Simulation summary

Within r2SCAN+rVV10, RbK2Ag3Bi2 in R-3m is found to have an average volume of rubidium atoms by Bader partitioning of 31.1 Å³, an average volume of potassium atoms by Bader partitioning of 22.3 Å³, an average volume of silver atoms by Bader partitioning of 28.1 Å³ and an average volume of bismuth atoms by Bader partitioning of 46.9 Å³.
Bi1 I1 Mg1 Sr1 in R-3m, #166 was studied in r2SCAN+rVV10, where its average volume of strontium atoms by Bader partitioning equals 21.0 Å³, its average volume of magnesium atoms by Bader partitioning equals 8.3 Å³, its average volume of bismuth atoms by Bader partitioning equals 59.9 Å³ and its average volume of iodine atoms by Bader partitioning equals 56.5 Å³.
B1 Ba2 Pd6 Sb1 in R-3m, #166 was studied in r2SCAN, where its average volume of barium atoms by Bader partitioning equals 25.0 Å³, its average volume of palladium atoms by Bader partitioning equals 20.6 Å³, its average volume of boron atoms by Bader partitioning equals 6.9 Å³ and its average volume of antimony atoms by Bader partitioning equals 25.7 Å³.
Within r2SCAN, Ra2PaAmO6 in Fm-3m is found to have an average volume of radium atoms by Bader partitioning of 28.4 Å³, an average volume of protactinium atoms by Bader partitioning of 15.2 Å³, an average volume of americium atoms by Bader partitioning of 17.1 Å³ and an average volume of oxygen atoms by Bader partitioning of 15.5 Å³.
Au3 Ba3 Ga2 in Cmcm, #63 was studied in r2SCAN, where its average volume of barium atoms by Bader partitioning equals 29.4 Å³, its average volume of gold atoms by Bader partitioning equals 33.8 Å³ and its average volume of gallium atoms by Bader partitioning equals 21.1 Å³.
Within r2SCAN, Fe5 V1 Zr4 in P4/mmm, #123 is found to have an average volume of zirconium atoms by Bader partitioning of 14.5 Å³, an average volume of vanadium atoms by Bader partitioning of 12.2 Å³ and an average volume of iron atoms by Bader partitioning of 17.6 Å³.
Within r2SCAN+rVV10, ordered Ta2Se0.5S0.5 in P4mm, #99 is found to have an average volume of tantalum atoms by Bader partitioning of 16.1 Å³, an average volume of selenium atoms by Bader partitioning of 22.5 Å³ and an average volume of sulfur atoms by Bader partitioning of 20.1 Å³.
Within r2SCAN, Se8 Ta4 Ti1 in P63/mmc, #194 is found to have an average volume of titanium atoms by Bader partitioning of 10.7 Å³, an average volume of tantalum atoms by Bader partitioning of 14.5 Å³ and an average volume of selenium atoms by Bader partitioning of 25.4 Å³.
Sc12Ni6Bi in Im-3 was studied in r2SCAN, where its average volume of scandium atoms by Bader partitioning equals 14.3 Å³, its average volume of nickel atoms by Bader partitioning equals 25.0 Å³ and its average volume of bismuth atoms by Bader partitioning equals 42.2 Å³.
Zr5BSb3 in P63/mcm was studied in r2SCAN, where its average volume of zirconium atoms by Bader partitioning equals 15.6 Å³, its average volume of boron atoms by Bader partitioning equals 15.5 Å³ and its average volume of antimony atoms by Bader partitioning equals 29.1 Å³.
Within r2SCAN+rVV10, Se4 Sr1 Tb2 in Pnma, #62 is found to have an average volume of strontium atoms by Bader partitioning of 19.6 Å³, an average volume of terbium atoms by Bader partitioning of 16.9 Å³ and an average volume of selenium atoms by Bader partitioning of 35.0 Å³.
Mn1 Pt9 Ta2 in P4/mmm, #123 was studied in r2SCAN, where its average volume of tantalum atoms by Bader partitioning equals 11.6 Å³, its average volume of manganese atoms by Bader partitioning equals 10.2 Å³ and its average volume of platinum atoms by Bader partitioning equals 16.9 Å³.
B2 Fe1 Ni1 in Amm2, #38 was studied in r2SCAN, where its average volume of iron atoms by Bader partitioning equals 8.7 Å³, its average volume of nickel atoms by Bader partitioning equals 9.0 Å³ and its average volume of boron atoms by Bader partitioning equals 7.1 Å³.
Within r2SCAN+U, Cu1 Na2 O6 Pd2 in C2/m, #12 is found to have an average volume of sodium atoms by Bader partitioning of 8.1 Å³, an average volume of copper atoms by Bader partitioning of 9.2 Å³, an average volume of palladium atoms by Bader partitioning of 11.2 Å³ and an average volume of oxygen atoms by Bader partitioning of 13.4 Å³.
Within r2SCAN+rVV10, C24H20FeN10O2 in P-1, #2 is found to have an average volume of iron atoms by Bader partitioning of 9.1 Å³, an average volume of carbon atoms by Bader partitioning of 9.9 Å³, an average volume of oxygen atoms by Bader partitioning of 17.0 Å³, an average volume of nitrogen atoms by Bader partitioning of 17.1 Å³ and an average volume of hydrogen atoms by Bader partitioning of 5.4 Å³.
Within r2SCAN+U, Ge1 In1 Mo1 O6 in P42nm, #102 is found to have an average volume of indium atoms by Bader partitioning of 11.1 Å³, an average volume of germanium atoms by Bader partitioning of 6.2 Å³, an average volume of molybdenum atoms by Bader partitioning of 9.5 Å³ and an average volume of oxygen atoms by Bader partitioning of 12.1 Å³.
Na2 O6 Pd1 Se2 in C2/m, #12 was studied in r2SCAN, where its average volume of sodium atoms by Bader partitioning equals 8.6 Å³, its average volume of palladium atoms by Bader partitioning equals 21.3 Å³, its average volume of selenium atoms by Bader partitioning equals 17.3 Å³ and its average volume of oxygen atoms by Bader partitioning equals 15.6 Å³.
Within r2SCAN, Eu2Os3B5 in C2 is found to have an average volume of europium atoms by Bader partitioning of 19.1 Å³, an average volume of osmium atoms by Bader partitioning of 19.3 Å³ and an average volume of boron atoms by Bader partitioning of 9.3 Å³.
Within r2SCAN+U+rVV10, Cl6 Cr1 Cs1 In2 in Pmn21, #31 is found to have an average volume of cesium atoms by Bader partitioning of 38.5 Å³, an average volume of indium atoms by Bader partitioning of 31.3 Å³, an average volume of chromium atoms by Bader partitioning of 9.2 Å³ and an average volume of chlorine atoms by Bader partitioning of 29.1 Å³.
Al1 Mg6 Sr2 in C2/m, #12 was studied in r2SCAN, where its average volume of strontium atoms by Bader partitioning equals 23.3 Å³, its average volume of magnesium atoms by Bader partitioning equals 24.8 Å³ and its average volume of aluminum atoms by Bader partitioning equals 54.3 Å³.
Within r2SCAN+rVV10, (C6H8N4)Cl2 in C2/m, #12 is found to have an average volume of carbon atoms by Bader partitioning of 9.6 Å³, an average volume of hydrogen atoms by Bader partitioning of 4.0 Å³, an average volume of nitrogen atoms by Bader partitioning of 14.0 Å³ and an average volume of chlorine atoms by Bader partitioning of 35.5 Å³.
Within r2SCAN+U, F5 Fe1 Zn1 in P21/c, #14 is found to have an average volume of zinc atoms by Bader partitioning of 9.2 Å³, an average volume of iron atoms by Bader partitioning of 7.2 Å³ and an average volume of fluorine atoms by Bader partitioning of 14.2 Å³.
Ba3In8Ga3 in C2/m was studied in r2SCAN, where its average volume of barium atoms by Bader partitioning equals 28.1 Å³, its average volume of indium atoms by Bader partitioning equals 29.1 Å³ and its average volume of gallium atoms by Bader partitioning equals 26.2 Å³.
Ca1 La1 Se2 in I41/amd, #141 was studied in r2SCAN+rVV10, where its average volume of calcium atoms by Bader partitioning equals 14.1 Å³, its average volume of lanthanum atoms by Bader partitioning equals 23.2 Å³ and its average volume of selenium atoms by Bader partitioning equals 35.4 Å³.
H2 K3 Np1 O6 in Pccn, #56 was studied in r2SCAN, where its average volume of potassium atoms by Bader partitioning equals 19.3 Å³, its average volume of neptunium atoms by Bader partitioning equals 13.7 Å³, its average volume of oxygen atoms by Bader partitioning equals 17.1 Å³ and its average volume of hydrogen atoms by Bader partitioning equals 2.4 Å³.
LaCuC in C2/m was studied in r2SCAN, where its average volume of lanthanum atoms by Bader partitioning equals 22.0 Å³, its average volume of copper atoms by Bader partitioning equals 19.6 Å³ and its average volume of carbon atoms by Bader partitioning equals 15.0 Å³.
Pd3S8 in R-3 was studied in r2SCAN, where its average volume of palladium atoms by Bader partitioning equals 15.4 Å³ and its average volume of sulfur atoms by Bader partitioning equals 19.4 Å³.
Tm2ReB6 in Pbam was studied in r2SCAN, where its average volume of thulium atoms by Bader partitioning equals 12.5 Å³, its average volume of rhenium atoms by Bader partitioning equals 15.2 Å³ and its average volume of boron atoms by Bader partitioning equals 9.0 Å³.
Hf1 I2 S2 in C2/m, #12 was studied in r2SCAN+rVV10, where its average volume of hafnium atoms by Bader partitioning equals 12.9 Å³, its average volume of sulfur atoms by Bader partitioning equals 26.5 Å³ and its average volume of iodine atoms by Bader partitioning equals 42.6 Å³.
Within r2SCAN, Ag6S2F3 in P-1 is found to have an average volume of silver atoms by Bader partitioning of 18.3 Å³, an average volume of sulfur atoms by Bader partitioning of 19.9 Å³ and an average volume of fluorine atoms by Bader partitioning of 13.3 Å³.
Gd2Cu2O2SeS in P4mm was studied in r2SCAN, where its average volume of gadolinium atoms by Bader partitioning equals 15.3 Å³, its average volume of copper atoms by Bader partitioning equals 12.8 Å³, its average volume of oxygen atoms by Bader partitioning equals 12.2 Å³, its average volume of selenium atoms by Bader partitioning equals 26.1 Å³ and its average volume of sulfur atoms by Bader partitioning equals 22.0 Å³.
ordered Hf0.75Ti0.25N in R-3m, #166 was studied in r2SCAN, where its average volume of hafnium atoms by Bader partitioning equals 10.9 Å³, its average volume of titanium atoms by Bader partitioning equals 8.4 Å³ and its average volume of nitrogen atoms by Bader partitioning equals 11.9 Å³.